{"compound": "GeZn2O3", "space_group": "C2", "method": "DFT (PBE)", "mean distance from the Ge site to its 4 nearest neighbours [Å]": 2.068}
{"compound": "Sc2GeSiO7", "space_group": "Cm", "method": "DFT (PBE)", "mean distance from the Ge site to its 4 nearest neighbours [Å]": 1.763}
{"compound": "WGe3O8", "space_group": "C2", "method": "DFT (PBEsol)", "mean distance from the Ge site to its 4 nearest neighbours [Å]": 1.770}
{"compound": "Y2HfGeO7", "space_group": "Cm", "method": "DFT (PBEsol)", "mean distance from the Ge site to its 4 nearest neighbours [Å]": 1.772}
{"compound": "Mg3CdGe4O8", "space_group": "Pm", "method": "DFT (PBE)", "mean distance from the Ge site to its 4 nearest neighbours [Å]": 2.187}
{"compound": "GeSi11", "space_group": "Cm", "method": "DFT (PBE)", "mean distance from the Ge site to its 4 nearest neighbours [Å]": 2.408}
{"compound": "GeO2", "space_group": "C2/c", "method": "DFT (PBEsol)", "mean distance from the Ge site to its 4 nearest neighbours [Å]": 1.766}
{"compound": "ordered Ge0.25Si0.75", "space_group": "P2/m", "method": "DFT (r2SCAN)", "mean distance from the Ge site to its 4 nearest neighbours [Å]": 2.406}
{"compound": "GeSiO4", "space_group": "C2", "system": "on the lattice of SnSiO4", "method": "DFT (LDA)", "remark": "doubtful", "mean distance from the Ge site to its 4 nearest neighbours [Å]": 1.743}
{"compound": "MgAl4GeN6", "space_group": "Cm", "method": "DFT (PBEsol)", "mean distance from the Ge site to its 4 nearest neighbours [Å]": 1.885}
{"compound": "Zn4GeS6", "space_group": "Cc", "method": "DFT (PBEsol)", "mean distance from the Ge site to its 4 nearest neighbours [Å]": 2.172}